## NiAu₅ (space group P4/mmm)
DFT-r2SCAN results
minimum optical phonon frequency ω_min at the Γ point (imaginary modes negative): 40.88 1/cm

## Bi₂Ca₂O₇ (space group P1̄)
DFT-PBEsol results
mean atomic volume: 15.9 Å³ per atom

## CoCu2Al3 (space group C2/m)
MACE-MPA-0 (machine-learned potential) results
K_0: 151 GPa

## VWTa₂P₄ (space group P6̄m2)
rSCAN results
electronic density of states near the Fermi level (within about 0.2 eV): 0.354 states/eV per atom

## AlGaIn₂Sb₂As₂ (space group P1)
HISS+SOC results
electron effective mass m*: 0.07 m0

## ZnSrAsH (space group P3m1)
DFT-PBEsol results
reciprocal of the direction-averaged inverse hole effective mass: 0.320 m0
VRH shear modulus G: 40.28 GPa
VRH Young's modulus: 97.61 GPa
C11: 139.7 GPa
C12: 42.46 GPa

## TbGeBi (space group Cmcm)
DFT-PBEsol results
computed energy band gap: 0.00 eV

## In₇P₅Sb₂ (space group R3m)
DFT-HSE06 results
mean atomic volume: 28.2 Å³ per atom

## NiAg₂Co₃ (space group C2/m)
PET-OMat-S (machine-learned potential) results
remark: without LO-TO splitting
maximum zone-center phonon frequency (no LO-TO splitting): 248 1/cm

## α-CF₄ (space group C2/c), pressure: 4 GPa
HSE06+D3 results
minimum optical phonon frequency ω_min at the Γ point (imaginary modes negative): 69.01 1/cm

## PtHf₂Se₃STe₂ (space group Cm), biaxially strained by +1% in the (001) plane
HSE06+D3(BJ) results
computed energy band gap: 0.76 eV

## LiAg3HfSe4 (space group P-43m)
DFT-r2SCAN results
ρ_calc: 5.769 g cm⁻³
nearest-neighbor distance averaged over all atoms: 2.617 Å
a-axis length: 6.192 Å
mean Hf-site bond distance (CN = 4): 2.564 Å

## La2AgIn3 (space group Cm)
DFT-r2SCAN results
formation energy: -0.61 eV per atom

## Ga₂Ni₂La (space group I4/mmm)
PBEsol+SOC results
computed energy band gap: 0.00 eV

## SnGeSeTe (space group P2₁/m), -1% [010] uniaxial strain
r2SCAN+rVV10 results
minimum optical phonon frequency ω_min at the Γ point (imaginary modes negative): 30.78 1/cm

## Sr3CaMg2 (space group P4/mmm)
vdW-DF3-opt1 results
remark: doubtful: it includes the strain energy of another functional's geometry
formation energy: -0.04 eV per atom